Calculated properties

AgSe2O5 in C2/c, at 300 K
functional: r2SCAN+rVV10
lattice thermal conductivity: 2.1 W/(m K)
isotopically pure lattice thermal conductivity: 2.1 W/(m K)
lattice thermal conductivity in 100 nm grains: 1.7 W/(m K)
lattice thermal diffusivity: 0.97 mm²/s
isochoric heat capacity: 2.17 MJ/(m³ K)
heat capacity weighted anharmonic linewidth percent of frequency: 2.7

InAuSe₂ in P4₂/m, #84, at 300 K
functional: r2SCAN+rVV10
lattice thermal conductivity: 1.1 W/(m K)
isotopically pure lattice thermal conductivity: 1.1 W/(m K)
lattice thermal conductivity in 100 nm grains: 0.91 W/(m K)
lattice thermal diffusivity: 0.83 mm²/s
isochoric heat capacity: 1.32 MJ/(m³ K)
heat capacity weighted anharmonic linewidth percent of frequency: 3.7

PdGeO4 in C2/m, at 300 K
functional: r2SCAN+rVV10
lattice thermal conductivity (a): 6.9 W/(m K)
lattice thermal conductivity (b): 89 W/(m K)
lattice thermal conductivity (c): 92 W/(m K)

MgPtF6 in R-3, at 300 K
functional: r2SCAN
lattice thermal conductivity (a): 9.1 W/(m K)
lattice thermal conductivity (b): 9.1 W/(m K)
lattice thermal conductivity (c): 13 W/(m K)

Ag4SnP10 in R3m, at 600 K
functional: r2SCAN
remark: metallic, and in good metals electrons carry most of the heat; the lattice part leaves out scattering by electrons, so may be too high
lattice thermal conductivity (a): 1.1 W/(m K)
lattice thermal conductivity (b): 1.1 W/(m K)
lattice thermal conductivity (c): 1.4 W/(m K)

K₃PS₄ in Pnma, #62, at 300 K
functional: r2SCAN+rVV10
lattice thermal conductivity (a): 0.59 W/(m K)
lattice thermal conductivity (b): 0.72 W/(m K)
lattice thermal conductivity (c): 0.51 W/(m K)

orthorhombic perovskite ZrCaO₃, at 300 K
functional: r2SCAN
lattice thermal conductivity: 4.3 W/(m K)
isotopically pure lattice thermal conductivity: 4.4 W/(m K)
lattice thermal conductivity in 100 nm grains: 3.3 W/(m K)
lattice thermal diffusivity: 1.7 mm²/s
isochoric heat capacity: 2.58 MJ/(m³ K)
heat capacity weighted anharmonic linewidth percent of frequency: 2.9
experiment: thermal conductivity = 4.6 W/(m K) (commercial dielectric ceramic grade)

BaAu2SnS4 in C2221, at 600 K
functional: r2SCAN+rVV10
lattice thermal conductivity (a): 1.0 W/(m K)
lattice thermal conductivity (b): 0.45 W/(m K)
lattice thermal conductivity (c): 0.48 W/(m K)

TiCu₄Se₄ in I4̄2m, #121, at 300 K
functional: r2SCAN
lattice thermal conductivity (a): 3.4 W/(m K)
lattice thermal conductivity (b): 3.4 W/(m K)
lattice thermal conductivity (c): 3.1 W/(m K)

inverse trirutile Cr2WO6 in P42/mnm, at 600 K
functional: r2SCAN+U
lattice thermal conductivity (a): 11 W/(m K)
lattice thermal conductivity (b): 11 W/(m K)
lattice thermal conductivity (c): 12 W/(m K)

MgCdSeS in R3m, at 300 K
functional: r2SCAN+rVV10
lattice thermal conductivity (a): 9.5 W/(m K)
lattice thermal conductivity (b): 9.5 W/(m K)
lattice thermal conductivity (c): 6.5 W/(m K)

hexagonal YPO4 in P6222, at 600 K
functional: r2SCAN
lattice thermal conductivity: 2.1 W/(m K)
isotopically pure lattice thermal conductivity: 2.1 W/(m K)
lattice thermal conductivity in 100 nm grains: 1.9 W/(m K)
lattice thermal diffusivity: 0.83 mm²/s
isochoric heat capacity: 2.53 MJ/(m³ K)
heat capacity weighted anharmonic linewidth percent of frequency: 4.4

RuSbO₄ in I4₁md, #109, at 600 K
functional: r2SCAN
lattice thermal conductivity: 18 W/(m K)
isotopically pure lattice thermal conductivity: 18 W/(m K)
lattice thermal conductivity in 100 nm grains: 11 W/(m K)
lattice thermal diffusivity: 5.3 mm²/s
isochoric heat capacity: 3.36 MJ/(m³ K)
heat capacity weighted anharmonic linewidth percent of frequency: 1.5

tetragonal BiOBr in P4/nmm, at 300 K
functional: r2SCAN+rVV10
lattice thermal conductivity: 3.6 W/(m K)
isotopically pure lattice thermal conductivity: 3.6 W/(m K)
lattice thermal conductivity in 100 nm grains: 2.8 W/(m K)
lattice thermal diffusivity: 2.0 mm²/s
isochoric heat capacity: 1.80 MJ/(m³ K)
heat capacity weighted anharmonic linewidth percent of frequency: 3.2

SrLaFeSnO6 in Pc, at 600 K
functional: r2SCAN+U
lattice thermal conductivity (a): 2.4 W/(m K)
lattice thermal conductivity (b): 2.2 W/(m K)
lattice thermal conductivity (c): 2.4 W/(m K)

PtLaSbO₆ in P312, #149, at 300 K
functional: r2SCAN
lattice thermal conductivity (a): 10 W/(m K)
lattice thermal conductivity (b): 10 W/(m K)
lattice thermal conductivity (c): 6.2 W/(m K)

SnP₂O₆F₂ in P3̄, #147, at 300 K
functional: r2SCAN+rVV10
lattice thermal conductivity: 4.7 W/(m K)
isotopically pure lattice thermal conductivity: 4.8 W/(m K)
lattice thermal conductivity in 100 nm grains: 3.3 W/(m K)
lattice thermal diffusivity: 2.3 mm²/s
isochoric heat capacity: 2.05 MJ/(m³ K)
heat capacity weighted anharmonic linewidth percent of frequency: 2.2

NbFeO₄ in C2/m, #12, at 600 K
functional: r2SCAN+U
lattice thermal conductivity: 4.5 W/(m K)
isotopically pure lattice thermal conductivity: 4.5 W/(m K)
lattice thermal conductivity in 100 nm grains: 3.5 W/(m K)
lattice thermal diffusivity: 1.5 mm²/s
isochoric heat capacity: 2.98 MJ/(m³ K)
heat capacity weighted anharmonic linewidth percent of frequency: 5.3

Mg₂Ba₂B₂TeO₁₀ in Cmce, #64, at 300 K
functional: r2SCAN
lattice thermal conductivity: 3.2 W/(m K)
isotopically pure lattice thermal conductivity: 3.2 W/(m K)
lattice thermal conductivity in 100 nm grains: 2.6 W/(m K)
lattice thermal diffusivity: 1.4 mm²/s
isochoric heat capacity: 2.36 MJ/(m³ K)
heat capacity weighted anharmonic linewidth percent of frequency: 2.5

TeO₂ in P1̄, #2, at 300 K
functional: r2SCAN+rVV10
lattice thermal conductivity: 2.5 W/(m K)
isotopically pure lattice thermal conductivity: 2.5 W/(m K)
lattice thermal conductivity in 100 nm grains: 2.0 W/(m K)
lattice thermal diffusivity: 1.2 mm²/s
isochoric heat capacity: 2.18 MJ/(m³ K)
heat capacity weighted anharmonic linewidth percent of frequency: 3.4
experiment: TeO2 (paratellurite, P41212): thermal conductivity = 3 W/(m K) (single crystal)

CrBeSm₃S₇ in P6₃, #173, at 300 K
functional: r2SCAN
lattice thermal conductivity: 2.5 W/(m K)
isotopically pure lattice thermal conductivity: 2.5 W/(m K)
lattice thermal conductivity in 100 nm grains: 1.6 W/(m K)
lattice thermal diffusivity: 1.4 mm²/s
isochoric heat capacity: 1.78 MJ/(m³ K)
heat capacity weighted anharmonic linewidth percent of frequency: 1.5

D022 VPd3 in I4/mmm, at 300 K
functional: r2SCAN
remark: metallic, and in good metals electrons carry most of the heat; the lattice part leaves out scattering by electrons, so may be too high
lattice thermal conductivity (a): 6.5 W/(m K)
lattice thermal conductivity (b): 6.5 W/(m K)
lattice thermal conductivity (c): 6.8 W/(m K)

BeZnSe₂ in Cm, #8, at 300 K
functional: r2SCAN
lattice thermal conductivity (a): 15 W/(m K)
lattice thermal conductivity (b): 19 W/(m K)
lattice thermal conductivity (c): 15 W/(m K)

MnVO₅P in P1̄, #2, at 600 K
functional: r2SCAN+U
lattice thermal conductivity: 3.6 W/(m K)
isotopically pure lattice thermal conductivity: 3.6 W/(m K)
lattice thermal conductivity in 100 nm grains: 3.0 W/(m K)
lattice thermal diffusivity: 1.1 mm²/s
isochoric heat capacity: 3.18 MJ/(m³ K)
heat capacity weighted anharmonic linewidth percent of frequency: 3.0

WLi₆N₄ in P4₂/nmc, #137, at 600 K
functional: r2SCAN
lattice thermal conductivity (a): 4.4 W/(m K)
lattice thermal conductivity (b): 4.4 W/(m K)
lattice thermal conductivity (c): 4.5 W/(m K)

CaCrO(AsO4) in C2/c, at 600 K
functional: r2SCAN+U
lattice thermal conductivity (a): 2.5 W/(m K)
lattice thermal conductivity (b): 2.4 W/(m K)
lattice thermal conductivity (c): 2.7 W/(m K)

CuYBaS₃ in Cmcm, #63, at 600 K
functional: r2SCAN
lattice thermal conductivity (a): 1.6 W/(m K)
lattice thermal conductivity (b): 0.86 W/(m K)
lattice thermal conductivity (c): 1.1 W/(m K)

CsV₃O₁₂Se₂ in P6₃, #173, at 600 K
functional: r2SCAN
lattice thermal conductivity (a): 1.5 W/(m K)
lattice thermal conductivity (b): 1.5 W/(m K)
lattice thermal conductivity (c): 0.78 W/(m K)

ZrHfSi₂O₈ in I4̄m2, #119, at 300 K
functional: r2SCAN
lattice thermal conductivity: 17 W/(m K)
isotopically pure lattice thermal conductivity: 17 W/(m K)
lattice thermal conductivity in 100 nm grains: 9.6 W/(m K)
lattice thermal diffusivity: 6.7 mm²/s
isochoric heat capacity: 2.54 MJ/(m³ K)
heat capacity weighted anharmonic linewidth percent of frequency: 0.98

inverse spinel Al₂NiO₄ in P4₁22, #91, at 600 K
functional: r2SCAN+U
lattice thermal conductivity (a): 14 W/(m K)
lattice thermal conductivity (b): 14 W/(m K)
lattice thermal conductivity (c): 16 W/(m K)

EuHCl in P4/nmm, #129, at 600 K
functional: r2SCAN
lattice thermal conductivity (a): 1.8 W/(m K)
lattice thermal conductivity (b): 1.8 W/(m K)
lattice thermal conductivity (c): 1.0 W/(m K)

ZnMgS₂ in Pmn2₁, #31, at 300 K
functional: r2SCAN
lattice thermal conductivity: 15 W/(m K)
isotopically pure lattice thermal conductivity: 16 W/(m K)
lattice thermal conductivity in 100 nm grains: 7.2 W/(m K)
lattice thermal diffusivity: 8.5 mm²/s
isochoric heat capacity: 1.75 MJ/(m³ K)
heat capacity weighted anharmonic linewidth percent of frequency: 1.1